Computed values

[PBEsol on HSE06 geometries] BN [F-43m], C on B's site next to C on B's site, charge +1, spin 1/2, about Cs symmetry, nucleus: B with 4 N at 1.54 to 1.60 Å, 2.55 Å from the atom with the most spin, mean of 2 alike: isotropic ¹¹B hyperfine coupling a = 4.38 MHz, axial ¹¹B hyperfine coupling b (A∥ = a + 2b) = 1.10 MHz, quadrupole coupling eQVzz/h of ¹¹B = 0.50 MHz, net spin on the atom (in its Voronoi cell) = 0.010 electrons
[LAK on r2SCAN geometries] amorphous In-Ga-Zn oxide (In:Ga:Zn = 1:4:1), Ga atom (bonded to 5 O; 3.45 Å from the defect) at an O vacancy holding two H (charge 0; as two H on metals; the missing O was bonded to 1 In, 1 Ga and 1 Zn; nearest metals Ga at 1.7 Å, Zn at 2.1 Å, In at 2.3 Å, Ga at 3.3 Å and Ga at 3.7 Å) (remark: such values missed their lab check; a learned potential made the glass): quadrupole coupling C_Q of ⁷¹Ga = 8.3 MHz
[r2SCAN with semicore states] In-Zn-O in the amorphous phase (In:Zn at. ratio 5:1), O atom (bonded to 3 In at 2.09 to 2.14 Å), quenched sample no. 5, free of defects (remark: such values missed their lab check; a learned potential made the glass): quadrupole coupling C_Q of ¹⁷O = 4.67 MHz
[HSE] rutile (TiO2), Cr(Ti), charge 0, spin 1, about C2 symmetry, nucleus: O with 2 Ti at 1.90 to 1.91 Å and 1 Cr at 2.08 Å, 2.08 Å from the atom with the most spin: principal ¹⁷O hyperfine value (smallest in size) = 0.97 MHz, principal ¹⁷O hyperfine value (middle in size) = 1.86 MHz, principal ¹⁷O hyperfine value (largest in size) = 3.17 MHz, core-polarization part of the isotropic ¹⁷O hyperfine coupling = -0.88 MHz
[PBEsol on r2SCAN geometries] Sn substituted at the Ru position in non-crystalline Ru80P20, avg. over sites (remark: the same calculation in r2SCAN missed its lab check; a learned potential made the glass; some hops end in hardly any well; only 2 sites gave a value; sites were chosen for an easy hop of the host's atom): activation energy of the vacancy hop relative to Ru's own (barrier difference less binding) = -0.70 eV
[HSE] baddeleyite (ZrO2), Ta(Zr)–Sc(Zr) center, charge -1, spin 1/2, about C1 symmetry, nucleus: O with 1 Ta at 2.02 Å and 2 Zr at 2.09 to 2.15 Å, 2.02 Å from the atom with the most spin: principal ¹⁷O hyperfine value (smallest in size) = -1.09 MHz, principal ¹⁷O hyperfine value (middle in size) = 5.96 MHz, principal ¹⁷O hyperfine value (largest in size) = 8.13 MHz, core-polarization part of the isotropic ¹⁷O hyperfine coupling = 0.03 MHz
[r²SCAN] amorphous In-Ga-Zn oxide (In:Ga:Zn = 2:1:3), Zn atom (bonded to 4 O; 2.66 Å from the defect) at interstitial H (charge +1; as a hydroxyl; nearest metals Ga at 2.4 Å, Zn at 2.6 Å, Zn at 2.7 Å, In at 2.7 Å and Ga at 3.0 Å) (remark: not checked against measurements; a learned potential made the glass; without the cell's charged background, about 0.2 eV higher per unit of positive charge; with the core hole its sign may differ): initial-state Zn 1s binding-energy shift (relative to its element's mean in the defect-free film) = 0.26 eV, initial-state Zn 1s binding-energy shift (relative to the same atom without the defect) = 0.21 eV
[PBEsol on HSE06 geometries] monoclinic Ga2O3, Ti(Ga)–Li(Ga) center, charge +2, spin 3/2, on the Ga site with 4 O at a mean 1.84 Å and the Ga site with 6 O at a mean 2.00 Å, about Cs symmetry, nucleus: Ti with 6 O at 1.88 to 2.13 Å, part of the defect, 3.65 Å from the atom with the most spin (remark: not checked against measurements; the ground state is unsure; the sign means little, as η is near 1): quadrupole coupling eQVzz/h of ⁴⁷Ti = 29.3 MHz